crystal; case; theory; remark; result
4H-SiC; iron-on-carbon substitution, 4H polytype, quasi-cubic (k) C site, charge +2, 2 unpaired electrons, Fe relaxed off the site; HSE06; from a small supercell, whose images affect the defect strongly; "d(Fe–Si) for the 2 closest Si neighboring Fe or its starting site 2.15 Å; spring constant for stretching between iron and each of the 2 closest silicon atoms adjacent to it or to its initial position 12.5 eV/Å²; Fe–Si distance for the 3rd nearest Si atom among the neighbors of Fe and of its initial site 2.16 Å; Fe–Si stretching force constant for the 3rd nearest Si among the neighbors of Fe and of its initial site 11.3 eV/Å²; minimum iron–carbon separation within the combined coordination environment of Fe and its starting site 2.27 Å; Fe–C bond-stretching force constant (closest C atom among the neighbours of Fe and of its original site) 2.8 eV/Å²"
Si; iron interstitial defect, neutral, 2 unpaired electrons; r2SCAN; -; "Fe-Si bond length (4 nearest Si atoms) 2.39 Å; stretching force constant between iron and each of its 4 nearest silicon atoms 3.2 eV/Å²; Fe–Si distance (5th to 10th nearest Si atoms) 2.73 Å; k_stretch(Fe–Si) for the 5th–10th nearest Si 0.9 eV/Å²"
zinc-blende GeSi; iron interstitial defect, ordered model, neutral, 2 unpaired electrons; HSE06; from a small supercell, whose images affect the defect strongly; "Fe-Si bond length (4 nearest Si atoms) 2.42 Å; stretching force constant between iron and each of its 4 nearest silicon atoms 2.4 eV/Å²; Fe-Ge bond length (6 nearest Ge atoms) 2.80 Å; stretching force constant between iron and each of its 6 nearest germanium atoms 1.3 eV/Å²"